Calculations on a (1 0 0) slab of orthorhombic Lu₂TlF₇ (Cmmm) (6.9 Å thick) with HISS yield a calculated energy gap of 7.19 eV. Calculations on a neutral strontium vacancy defect in rhombohedral SrAsH (R3m) (36-atom cell, chemical potentials of the pure elements) with MACE-MPA-0+D3(BJ) (machine-learned potential) yield a ΔEf of 4.05 eV. With PBEsol, we obtain for a (101̄0) slab of hexagonal Y₃PtZn₃Si₂ (P6̄2m) (17.6 Å thick) an average DOS within approximately ±0.2 eV of the Fermi level of 0.434 states/eV per atom. Calculations on neutral interstitial hydrogen in trigonal MgZn₂O₃ (P3̄m1) (48-atom cell, chemical potentials of the pure elements) with r2SCAN (remark: doubtful) yield a ΔEf of 2.62 eV. With HSE12s, we obtain for Mg substituting for Si in orthorhombic PtSi (Pnma) (1 in 16) an average DOS within approximately ±0.4 eV of the Fermi level of 0.185 states/eV per atom. Calculations on tetragonal TiMo₂ (I4/mmm) with r2SCAN+SOC yield a formation enthalpy of -0.15 eV per atom. Calculations on monoclinic HfTaSb₂ (P2₁) with mBEEF yield an average DOS within approximately ±0.4 eV of the Fermi level of 0.477 states/eV per atom and a formation energy referenced to the P213 phases of HfSb and TaSb of -5.529 meV/atom. Calculations on a (0 1 0) slab of monoclinic SrZn₂Sn₂ (P2₁/m) (9.0 Å thick) with PBEsol yield a γ_surf of 0.69 J/m2.